Calculated properties

PET-MAD-S 1.6 (machine-learned potential) run on CdBeSSe (P3m1, #156) (remark: without LO-TO splitting) finished: maximum zone-center phonon frequency (no LO-TO splitting) = 632 cm-1
PET-MAD-S 1.6 (machine-learned potential) run on ordered Sn0.2Si0.8C (P3m1, #156) finished: formation energy = -0.01 eV per atom
r2SCAN meta-GGA run on LiSi2Sb3 (Imm2, #44) finished: formation energy = 0.01 eV per atom
r2SCAN meta-GGA run on In4AlP4Sb (R3m), on the lattice of In4AlAs4Sb finished: lowest Γ-point phonon frequency excluding acoustic modes (imaginary reported as negative) = 39.37 cm-1
r²SCAN+rVV10 run on ZrWGeS6 (P3m1, #156) finished: formation energy = -0.91 eV per atom
mBEEF run on SrLa intermetallic (P4/nmm, #129) (remark: doubtful) finished: average Fermi velocity = 1.836 10⁵ m/s
M11 run on Ca4MgZnP2As2 (Cm, #8) finished: computed VBM–CBM gap = 6.21 eV
r2SCAN meta-GGA run on MgPb4Se5 (R3m) finished: harmonic mean of the directional hole effective masses = 0.736 m_e
r²SCAN+SOC run on YPt2Cu (I4/mmm) finished: N(E) within ~0.2 eV of EF = 0.308 states/eV per atom, average Fermi velocity = 6.484 10⁵ m/s
OFR2 run on Li2SnGeS4 (I-42m, #121) finished: V/N = 19.7 Å³/atom
r²SCAN+SOC run on Hf2AlC (hafnium aluminum carbide) (C2/m, #12) finished: N(E) within ~0.4 eV of EF = 0.286 states/eV per atom
r²SCAN+D4 run on Cs2BaCl4 (I4/mmm) finished: formation energy = -2.51 eV per atom
GW (G0W0 from r²SCAN) run on zinc-blende BeS finished: computed VBM–CBM gap = 4.71 eV [experiment: band gap = 5.5 eV]
PET-OMat-S (machine-learned potential) run on MnBiSbO6 (P312, #149) finished: V/N = 13.4 Å³/atom
HSE06 hybrid DFT run on Mg3ZnSi2O8 (P-3m1, #164) finished: computed VBM–CBM gap = 6.04 eV
r2SCAN meta-GGA run on NaGeAs (P63mc) finished: crystallographic density Dx = 4.046 g/cc, average distance from each atom to its closest neighbor = 2.696 Å, lattice parameter a = 3.781 Å, unit-cell edge length c = 11.31 Å, mean bond length between the As site and its 3 nearest neighbours = 2.508 Å